Computed values

At the rev-vdW-DF2 level, the band of the rock of CH3 bonded to N (mixed with the antisymmetric N-C stretch of CH3 bonded to N; torsion of OH bonded to Si; the 2nd highest in wavenumber of 3 such; 9 modes per cell) at the reacting site after the step Hf-O-H* + Hf(NMe2)4 → Hf-O-Hf(NMe2)3* + HNMe2 (earlier: HfCl4 binds at O-H and loses Cl as HCl, then H2O replaces the grafted group's Cl with OH, releasing HCl (three times)) on α-cristobalite SiO2(101) slab bearing 4.9 single silanols (≡Si-OH) per square nanometer of surface (cell area 1.6 nm²) (remark: not checked against measurements; the product may have lower forms) shows an infrared intensity per cell for polarization perpendicular to the surface of 25 km/mol.